First-principles data

* LiReAl [P4/nmm]: a learned potential, on a structure that the potential relaxed and DFT didn't volume of the MLFF-optimized structure without DFT optimization 15.02 Å³ per atom, energy of formation ΔEf from a machine-learned interatomic potential at the geometry optimized with that potential rather than DFT -0.154 eV per atom, energy relative to competing phases from a machine-learning potential, on a geometry optimized with the potential but not with DFT 62 meV/atom
* MoS2: monolayer MoS2 with 4 O added, structure ffb60b: our DFT code (PBEsol) energy relative to the starting structure 0.43 eV
* SnSe [Cmc2₁]: r2SCAN+rVV10 crystal density 6.04 g/cc, cohesive energy Ec 3.55 eV per atom; vs measured: SnSe (Pnma): density 6.179 g/cm³, cohesive energy 619 kJ/mol (heats of formation)
* WSe2, doped with 10^19.6 cm⁻³ Nb, grown at 900 °C with anion share 0.3 and 10^−3.5 bar of hydrogen, annealed at 425 °C: VASP (PBEsol with hybrid band edges) log10 of the free hole concentration p in cm⁻³ 18.76, log10 concentration at the solubility limit (at./cm³) 20.69, dopant supersaturation -0.624 eV
* KNaO [P4/nmm]: r²SCAN crystal density 2.67 g/cc, ΔE vs. competing phases 2 meV/atom, cohesive energy Ec 2.85 eV per atom
* Cs₃YI₆ [R3̄]: r2SCAN+rVV10 ΔHf -1.72 eV per atom
* NaLuSe₂ [R3̄m]: r2SCAN+rVV10 volume per atom 24.1 Å³ per atom
* Tl₃GaS₃ [Cmc2₁], spin-restricted: optB86b-vdW computed energy gap 1.20 eV
* cubic Laves phase LaRh₂: r²SCAN crystal density 10.23 g/cc, ΔE vs. competing phases -93 meV/atom, cohesive energy Ec 5.66 eV per atom, density of states at the Fermi level 0.43 per eV per atom
* zircon (ZrSiO₄): r²SCAN ε∞ (r2SCAN) 3.87; vs measured: electronic permittivity 3.84 (zircon, above 10^12 Hz)
* RbPbSnTe2Cl [Pmn21]: a search for surface states (r2SCAN) computed intrusion of empty surface bands into the bulk gap 0.00 eV, computed extent of occupied surface states into the band gap 0.00 eV, computed total extent of surface states into the band gap 0.00 eV
* Ba2CdAs2 [Pmmn]: HSE computed energy gap 0.99 eV
* H in Mo with 150 ppm Sc at 95 °C: PBE with harmonic transition-state theory and trapping decimal logarithm of the apparent diffusion coefficient in square metres per second -9.396
* Tl₂AlTeI₃ [P1̄]: r2SCAN+rVV10 volume per atom 39.6 Å³ per atom
* Ba2InSbSe5 [Cmc21]: HSE computed minimum vertical gap between the valence and conduction bands 2.03 eV
* Mg₂PdAg [P4/mmm], (110) surface plane: r2SCAN+rVV10 γ_surf 1.24 J/m²
* Y₃PtTeBr₂ [R3m]: optB86b-vdW net magnetic moment μ 0.00 μB per atom
* GaSb with 20% GaAs, doped with 10^19.18 cm⁻³ Zn, grown at 550 °C with anion share 0.5 and 10^−1 bar of hydrogen, annealed at 450 °C: our DFT code (r2SCAN) log10 of the free hole concentration p in cm⁻³ 19.18, dopant supersaturation -0.653 eV
* BaAuSi [Immm]: r²SCAN surface energy γ of the lowest-energy face in its most stable termination 0.52 J/m²
* CsLaRu₄Ge₄ [P4/mmm]: GGA-PBE volume per atom 22.7 Å³ per atom
* witherite (BaCO3) [Pnma]: a calculation of Eu²⁺'s light (r2SCAN+U ΔSCF and a learned potential's force constants) luminescence bandwidth of divalent europium at 300 K 348 meV
* Ru(0001) with a top layer of Os₃Re and a subsurface layer of Re (400 °C, 100 Pa): VASP (RPBE) lowest ΔE for place exchange with the second layer 0.35 eV, E_act for OH + H 1.15 eV, log₁₀(t_clean/s) 3.69
* TaAs [I41md], (105) surface: r2SCAN+rVV10 γ_surf 2.37 J/m²
* rocksalt PbSe: r2SCAN+rVV10 net magnetic moment μ 0.00 μB per atom